Simulation summary

formula  symmetry  system  functional  remark  result
NaO  P6_3/mmc  N(O), 1 in 16  HSE  -  net spin magnetization integrated over the cell 1 μ_B; maximum atom-resolved spin moment 0.488 μ_B
(11-20) MnO6SrTe surface  P312  7.6 Å film  r²SCAN  -  total magnetic moment per atom 0.33 μB per atom
Sc6RuBi2  P-62m  neutral Bi vacancy, 27-atom cell  LDA  -  density of states within about 0.4 eV of the Fermi energy 1.137 states/eV per atom
(010) Al5GaLa2 surface  Amm2  9.9 Å film  N12  doubtful: it includes the strain energy of another functional's geometry  E_surf 1.35 J m-2
AgLi5O4  C2/m  -  GGA-PBEsol  -  volume 10.1 Å3/atom
In2SnSe  I-42d  -  PET-OMat-S+D3(BJ) (machine-learned potential)  -  wavenumber of the lowest-lying optical phonon at the Brillouin zone centre (negative if imaginary) 21.49 cm⁻¹
CrHfSi  Pnma  -  HSE  doubtful: it includes the strain energy of another functional's geometry  heat of formation -0.32 eV atom⁻¹
(100) Cl3FrTl2 surface  I4/mmm  9.4 Å film  HSE  -  average distance from each atom to its closest neighbor 3.116 Å; film thickness (nucleus to nucleus) 8.222 Å; shortest interatomic distance d_min 3.016 Å